crystal & symmetry & method & remark & net magnetic moment [μB/atom] \\
\hline
Li2VF5 & C2/c & r2SCAN+U & - & 0.00 \\
Mo$_{5}$Ge$_{3}$ & I4/mcm, No. 140 & DFT (PBEsol) & - & 0.00 \\
WSeS & Pnma, No. 62 & r2SCAN+rVV10 & - & 0.00 \\
Mn$_{3}$Ni & P-4m2, No. 115 & r2SCAN meta-GGA & the magnetic order is undecided & 0.00 \\
Sc$_{5}$Te$_{8}$ & C2/m, No. 12 & r2SCAN+rVV10 & - & 0.00 \\
Li$_{3}$AlMo$_{2}$O$_{6}$(AsO$_{4}$)$_{2}$ & P-1, No. 2 & r2SCAN meta-GGA & - & 0.00 \\
NaDyS2 & R-3m & rev-vdW-DF2 & 4f moments left out & 0.00 \\
Ir$_{3}$Sn$_{7}$ & Im-3m, No. 229 & r2SCAN meta-GGA & - & 0.00 \\
SrTa4O11 & P6322 & r2SCAN+rVV10 & - & 0.00 \\
rhabdophane-type NdPO$_{4}$ & - & r2SCAN meta-GGA & 4f moments left out & 0.00 \\
kotulskite (PdTe) & P63/mmc & r2SCAN meta-GGA & - & 0.00 \\
Ge$_{3}$TeSe$_{2}$ & P-3m1, No. 164 & optB86b-vdW & - & 0.00 \\
Hf$_{3}$Ga$_{2}$ & P4/mbm, No. 127 & r2SCAN meta-GGA & the magnetic order is undecided & 0.00 \\
V5Ge3C & P63/mcm & r2SCAN meta-GGA & - & 0.00 \\
monoclinic BaBiO3 & C2/m & r2SCAN+rVV10 & - & 0.00 \\
Nd$_{2}$O$_{2}$Se & P-3m1, No. 164 & r2SCAN meta-GGA & 4f moments left out & 0.00 \\